Simulation summary

Crystal  Space group  Theory  Remark  Result
TiTeHI  No. 160  r2SCAN meta-GGA  -  hole effective mass mh* harmonically averaged over directions 0.832 mₑ
AlRbGeBr₆  No. 149  MS0  doubtful  hole effective mass mh* harmonically averaged over directions 4.843 mₑ
BiSbTi₄O₁₁  No. 8  r2SCAN meta-GGA  doubtful  hole effective mass mh* harmonically averaged over directions 2.156 mₑ
Na2PbGeTeSe3  Cm  r²SCAN+rVV10  -  hole effective mass mh* harmonically averaged over directions 0.684 mₑ; mixing energy relative to Na₂PbGeSe₄ and Na₂PbGeTe₄ in the Cm structure 0.421 meV/atom
Sc5YN6  Pmmm  r2SCAN meta-GGA  -  hole effective mass mh* harmonically averaged over directions 0.350 mₑ; Hill shear modulus 156.6 GPa; E_VRH 373.6 GPa; ν (Hill average) 0.193; longitudinal sound velocity vl (polycrystalline) 9.481 km/s
NbAg₃S₂Se₂  No. 35  DFT (PBEsol)  -  hole effective mass mh* harmonically averaged over directions 0.644 mₑ; Hill shear modulus 13.72 GPa; E_VRH 35.40 GPa; ν (Hill average) 0.290; longitudinal sound velocity vl (polycrystalline) 3.077 km/s; isotropic aggregate VS 1.672 km/s
Cu₃NaSe₂  No. 164  mBJ  -  hole effective mass mh* harmonically averaged over directions 0.738 mₑ
Sn₂CdSrP₄  No. 82  MN15-L  -  hole effective mass mh* harmonically averaged over directions 0.332 mₑ
PbCd3Se2Te2  Cm  DFT (PBEsol)  -  hole effective mass mh* harmonically averaged over directions 0.526 mₑ; Hill shear modulus 9.69 GPa; E_VRH 26.44 GPa; ν (Hill average) 0.364; longitudinal sound velocity vl (polycrystalline) 2.696 km/s; isotropic aggregate VS 1.247 km/s
ordered Mg₀.₂₅Hg₀.₇₅S  No. 121  DFT (PBEsol)  -  hole effective mass mh* harmonically averaged over directions 0.156 mₑ; Hill shear modulus 16.08 GPa; E_VRH 44.25 GPa; elastic constant C11 70.80 GPa; elastic constant C12 53.60 GPa
K₃PS₃  No. 160  TPSS  -  hole effective mass mh* harmonically averaged over directions 5.279 mₑ
CdLiRbS₂  No. 156  PBEsol+D3(BJ)  -  hole effective mass mh* harmonically averaged over directions 0.628 mₑ
Sr₂LiO₆I  No. 148  PBEsol+D3(BJ)  doubtful  hole effective mass mh* harmonically averaged over directions 1.817 mₑ
GaAgRbF₅  No. 47  r2SCAN meta-GGA  doubtful  hole effective mass mh* harmonically averaged over directions 6.906 mₑ
Al3P2As  C222  MN12-L  -  hole effective mass mh* harmonically averaged over directions 0.375 mₑ
PtFrH  No. 63  HSE06 hybrid DFT  doubtful  hole effective mass mh* harmonically averaged over directions 0.924 mₑ
Cs₂SeF₂BrCl₃  No. 42  rMS-RPBEl  doubtful  hole effective mass mh* harmonically averaged over directions 3.263 mₑ
BAl₄As₄Sb  No. 119  DFT (PBEsol)  doubtful: the gap is so narrow that the bands may be inverted  hole effective mass mh* harmonically averaged over directions 0.358 mₑ
ordered BaHf₀.₅Zr₀.₅SiO₅  No. 2  DFT (PBEsol)  doubtful  hole effective mass mh* harmonically averaged over directions 1.502 mₑ
Pt₂ZrS₄Se₂  No. 8  r²SCAN+rVV10  doubtful: the cells may differ in a second way, such as a distortion that only some of them made, so their differences needn't come from the stated change  hole effective mass mh* harmonically averaged over directions 1.691 mₑ; largest normal-mode wavenumber at the simulation cell's Brillouin-zone center 361.4 cm^-1
pyrochlore Lu2Hf2O7  Fd-3m  r²SCAN+D3(BJ)-ATM  doubtful  hole effective mass mh* harmonically averaged over directions 0.783 mₑ
ordered MgZn₀.₅Cd₀.₅TiO₄  No. 44  r2SCAN meta-GGA  -  hole effective mass mh* harmonically averaged over directions 0.962 mₑ
SiGeS2Se2  Imma  rVV10  -  hole effective mass mh* harmonically averaged over directions 1.019 mₑ; Hill shear modulus 8.54 GPa; E_VRH 22.52 GPa; largest normal-mode wavenumber at the simulation cell's Brillouin-zone center 509.2 cm^-1; mixing energy relative to SiSSe and GeSSe in the Cmmm structure 0.753 meV/atom; ν (Hill average) 0.318
AlIn3S6  Cm  r2SCAN meta-GGA  doubtful  hole effective mass mh* harmonically averaged over directions 0.822 mₑ
SnCdS₃  No. 62  r2SCAN meta-GGA  doubtful: the gap is so narrow that the bands may be inverted  hole effective mass mh* harmonically averaged over directions 0.272 mₑ
InAgRb₂I₄  No. 10  AM05  doubtful  hole effective mass mh* harmonically averaged over directions 1.031 mₑ
Po₃TeSe₈  No. 5  r²SCAN+D3(BJ)  -  hole effective mass mh* harmonically averaged over directions 0.273 mₑ; largest normal-mode wavenumber at the simulation cell's Brillouin-zone center 209.5 cm^-1; mixing energy relative to TeSe₂ and PoSe₂ in the C2 structure 4.886 meV/atom
InAl3TeSe3  Cm  rev-vdW-DF2  -  hole effective mass mh* harmonically averaged over directions 0.344 mₑ
ordered Ga₀.₅Al₀.₅BN₂  No. 160  AM05  -  hole effective mass mh* harmonically averaged over directions 0.645 mₑ
Cd2MgBeS2Se2  Pm  r²SCAN+D3(BJ)  -  hole effective mass mh* harmonically averaged over directions 0.512 mₑ
K2SnCl6  P-3m1  DFT-LDA  doubtful: it relaxed to a cell whose proportions differ from the given one's by over 8%  hole effective mass mh* harmonically averaged over directions 1.250 mₑ; elastic constant C11 49.83 GPa; elastic constant C12 18.34 GPa; elastic constant C13 7.75 GPa; elastic constant C33 27.79 GPa; elastic constant C44 -2.07 GPa
ordered Cd₀.₂Zn₀.₈Se₀.₂Te₀.₈  No. 160  DFT-LDA  -  hole effective mass mh* harmonically averaged over directions 0.184 mₑ